| formula | space group | system | functional | work function [eV] | measured |
|---|---|---|---|---|---|
| FeB-type TiSi | Pnma, orthorhombic | (100) surface plane, t_film = 9.7 Å | r2SCAN | 2.91 | - |
| CsCl-type SiCo | Pm-3m, cubic | (110) surface plane, t_film = 13.8 Å | PBE | 4.81 | SiCo (P213): work function 4.87 eV (polycrystal) |
| CuAuSb2 | - | thin (10-10)-oriented layer, ~11 Å thick | PBE | 4.34 | - |
| Ni2YSi2 | I4/mmm, tetragonal | (100) surface plane, t_film = 5.9 Å | PBEsol | 4.25 | - |
| InY2 | P63/mmc, hexagonal | (10-10) surface plane, t_film = 4.6 Å | PBEsol | 3.28 | - |
| TiVCo2Si2 | P21/m | (010) surface, 7.2 Å film | PBE | 4.62 | - |
| MoTi | Cmmm, orthorhombic | (010) surface plane, t_film = 11.6 Å | LDA | 4.84 | - |
| AlCu | P-6m2 | (11-20) surface, 8.3 Å film | r2SCAN | 4.16 | - |
| NiPdSeTe | P3m1, trigonal | (11-20) surface plane, t_film = 7.9 Å | LDA | 5.05 | - |
| L12 Cu3Au | - | (111) surface plane, t_film = 8.6 Å | MS2 | 5.00 | - |
| OsLiO3 | R-3c, rhombohedral | (11-20) surface plane, t_film = 7.6 Å | r²SCAN+rVV10 | 5.27 | - |
| TiWN | P3m1 | (11-20) surface, 7.5 Å film | PBE | 3.62 | - |
| TiZrN | Pmn21, orthorhombic | (100) surface plane, t_film = 6.4 Å | PBE | 3.07 | - |
| Cu3Au-type Ni3Mn | - | (111) surface plane, t_film = 8.2 Å | PBE | 4.74 | - |
| Al3Ag | C2/m, monoclinic | (010) surface plane, t_film = 5.9 Å | PW91 | 4.31 | - |
| SnCu | - | (10-10) film, about 7 Å thick, with Al for the outermost Sn | RPBE | 4.07 | - |